Calculated properties

## amorphous InGaZnO4, Ga atom (bonded to 4 O; 3.12 Å from the defect) at an O vacancy holding two H (charge 0; as two H on metals; the missing O was bonded to 1 In, 1 Ga and 1 Zn; nearest metals Ga at 1.9 Å, Zn at 2.3 Å, In at 2.5 Å, Ga at 2.8 Å and Ga at 3.1 Å)
LAK on r2SCAN geometries results
remark: such values missed their lab check; a learned potential made the glass; includes a lasting rearrangement of the glass
⁷¹Ga QCC (C_Q): 16.8 MHz